First-principles data

crystal & space group & case & theory & remark & result \\
\hline
HfVSe$_4$ & P2/m, no. 10 & ε$_{biax}$ = -1.5% in the (100) plane & PBE+D3(BJ) & doubtful: the average over energy may be far from the value at the Fermi level itself, and can even change the other way & density of states N(E) averaged over approximately E$_F$ ± 0.2 eV 0.451 states/eV per atom; spin polarisation in the vicinity of the Fermi level 61.93 % \\
Ag$_4$In & P-6m2, no. 187 & ε$_{biax}$ = +2.4% in the (0001) plane & DFT (PBEsol) & - & density of states N(E) averaged over approximately E$_F$ ± 0.2 eV 0.259 states/eV per atom; mean in-plane stress σ$_∥$ (positive = tensile) 3.170 GPa \\
NbMo$_3$C$_2$N$_2$ & P3m1, no. 156 & ε$_{biax}$ = +3.6% in the (0001) plane & DFT (LDA) & - & density of states N(E) averaged over approximately E$_F$ ± 0.2 eV 0.304 states/eV per atom \\
C54 TiGe$_2$ & Fddd, no. 70 & under biaxial strain of -2.25% in the (001) plane, other dimensions fixed & revTPSS & - & density of states N(E) averaged over approximately E$_F$ ± 0.2 eV 0.358 states/eV per atom \\
rock-salt VC & Fm-3m, no. 225 & ε$_{biax}$ = +1.6% in the (001) plane & DFT (PBEsol) & - & density of states N(E) averaged over approximately E$_F$ ± 0.2 eV 0.573 states/eV per atom; ⟨v$_F$⟩ 4.604 10⁵ m/s; elastic strain energy 9.718 meV per atom; mean in-plane stress σ$_∥$ (positive = tensile) 11.36 GPa \\
hcp Ru & - & - & DFT (PBEsol) & - & density of states N(E) averaged over approximately E$_F$ ± 0.2 eV 0.765 states/eV per atom; ⟨v$_F$⟩ 7.001 10⁵ m/s \\
ZrSi$_3$C$_2$Ge$_2$ & R3m, no. 160 & - & DFT (LDA) & - & density of states N(E) averaged over approximately E$_F$ ± 0.2 eV 0.377 states/eV per atom \\
ScBN$_2$ & P-6m2, no. 187 & - & DFT (LDA) & doubtful: it relaxed to a cell whose proportions differ from the given one's by over 8% & density of states N(E) averaged over approximately E$_F$ ± 0.2 eV 0.458 states/eV per atom; ⟨v$_F$⟩ 1.736 10⁵ m/s \\
Ge$_4$SnSeTe$_4$ & P4mm, no. 99 & - & rev-vdW-DF2 & doubtful & density of states N(E) averaged over approximately E$_F$ ± 0.2 eV 0.448 states/eV per atom \\
Nb$_2$CN & Imm2, no. 44 & - & vdW-DF-cx & - & density of states N(E) averaged over approximately E$_F$ ± 0.2 eV 0.521 states/eV per atom; ⟨v$_F$⟩ 3.353 10⁵ m/s \\
ScCu$_2$ & I4/mmm, no. 139 & under 5 GPa pressure & DFT (r2SCAN) & - & density of states N(E) averaged over approximately E$_F$ ± 0.2 eV 0.341 states/eV per atom; ⟨v$_F$⟩ 5.469 10⁵ m/s \\
In$_2$NP & P3m1, no. 156 & at the lattice parameters of In$_2$NAs & DFT (PBEsol) & - & density of states N(E) averaged over approximately E$_F$ ± 0.2 eV 0.149 states/eV per atom \\
Ag$_4$LiF$_5$ & R-3m, no. 166 & - & WC & doubtful & density of states N(E) averaged over approximately E$_F$ ± 0.2 eV 0.067 states/eV per atom \\
MgCdTe2 & P4/mmm & - & DFT (LDA) & - & density of states N(E) averaged over approximately E$_F$ ± 0.2 eV 0.281 states/eV per atom; ⟨v$_F$⟩ 4.639 10⁵ m/s \\
PbCdSSe & Pmm2, no. 25 & - & DFT (PBEsol) & doubtful & density of states N(E) averaged over approximately E$_F$ ± 0.2 eV 0.057 states/eV per atom \\
Zn2SSe & Amm2 & - & rev-vdW-DF2 & - & density of states N(E) averaged over approximately E$_F$ ± 0.2 eV 0.159 states/eV per atom; ⟨v$_F$⟩ 3.306 10⁵ m/s \\
IrNi$_3$Ge$_2$Si$_2$ & Pm, no. 6 & ε$_{biax}$ = +1% in the (001) plane & DFT (PBE) & - & density of states N(E) averaged over approximately E$_F$ ± 0.2 eV 0.307 states/eV per atom; elastic strain energy 2.219 meV per atom; mean in-plane stress σ$_∥$ (positive = tensile) 2.443 GPa \\
Co$_4$HfZrSi$_4$ & C2/m, no. 12 & +1% uniaxial deformation along [100] & DFT (PBE) & - & density of states N(E) averaged over approximately E$_F$ ± 0.2 eV 0.503 states/eV per atom; elastic strain energy 1.026 meV per atom; applied uniaxial stress (σ > 0 for tension) 2.643 GPa \\
Sr$_2$TiNbSe$_6$ & P4/mmm, no. 123 & - & LDA (VWN) & doubtful & density of states N(E) averaged over approximately E$_F$ ± 0.2 eV 0.356 states/eV per atom \\
hcp Pd & P63/mmc & at 4.5 GPa & SCAN & - & density of states N(E) averaged over approximately E$_F$ ± 0.2 eV 2.148 states/eV per atom; ⟨v$_F$⟩ 2.496 10⁵ m/s \\
TaWCo$_3$Cu & R3m, no. 160 & under biaxial strain of +1% in the (0001) plane, other dimensions fixed & DFT (PBEsol) & - & density of states N(E) averaged over approximately E$_F$ ± 0.2 eV 1.302 states/eV per atom \\
GeSiCSn & Cm, no. 8 & ε$_{biax}$ = +3% in the (001) plane & DFT (LDA) & - & density of states N(E) averaged over approximately E$_F$ ± 0.2 eV 0.046 states/eV per atom; elastic strain energy 18.07 meV per atom; mean in-plane stress σ$_∥$ (positive = tensile) 5.292 GPa \\
WTiSi$_2$ & Pmc2$_1$, no. 26 & - & DFT (PBEsol) & - & density of states N(E) averaged over approximately E$_F$ ± 0.2 eV 0.702 states/eV per atom \\
CoCuAl$_2$ & Fm-3m, no. 225 & at the lattice parameters of RhCuAl$_2$ & DFT (PBE) & - & density of states N(E) averaged over approximately E$_F$ ± 0.2 eV 0.589 states/eV per atom; ⟨v$_F$⟩ 5.038 10⁵ m/s; maximum local spin moment 0.000 Bohr magnetons; orientationally averaged unscreened plasma frequency 5.733 eV; product of resistivity and electron mean free path, averaged over directions 8.471 10⁻¹⁶ Ω m² \\
SnSi7 & P3m1 & +2% biaxial strain in the (0001) plane & optB88-vdW & - & density of states N(E) averaged over approximately E$_F$ ± 0.2 eV 0.072 states/eV per atom \\
RuIrGeSi & P4mm, no. 99 & ε$_{biax}$ = +0.5% in the (001) plane & DFT (PBEsol) & - & density of states N(E) averaged over approximately E$_F$ ± 0.2 eV 0.503 states/eV per atom; ⟨v$_F$⟩ 4.661 10⁵ m/s; elastic strain energy 0.688 meV per atom; mean in-plane stress σ$_∥$ (positive = tensile) 1.549 GPa \\
MoAg & P2$_1$/m, no. 11 & - & PW91 & - & density of states N(E) averaged over approximately E$_F$ ± 0.2 eV 0.537 states/eV per atom \\
ordered Ge$_{0.25}$Si$_{0.75}$C & R3m, no. 160 & under 20 GPa pressure & GFN1-xTB (tight binding) & - & density of states N(E) averaged over approximately E$_F$ ± 0.2 eV 0.099 states/eV per atom \\
Sr$_2$TaSnO$_6$ & P4/mmm, no. 123 & under 3 GPa pressure & DFT (PBE) & doubtful & density of states N(E) averaged over approximately E$_F$ ± 0.2 eV 0.151 states/eV per atom \\
AgCuIn$_4$ & I422, no. 97 & - & DFT (PBEsol) & - & density of states N(E) averaged over approximately E$_F$ ± 0.2 eV 0.387 states/eV per atom \\
GeSiSb2Cl2 & Pmm2 & on the lattice of GeSiBi2Cl2 & PBE+D3(BJ) & - & density of states N(E) averaged over approximately E$_F$ ± 0.2 eV 0.379 states/eV per atom \\
InAgTe$_2$ & P-42$_1$m, no. 113 & - & revTPSS & doubtful & density of states N(E) averaged over approximately E$_F$ ± 0.2 eV 0.198 states/eV per atom \\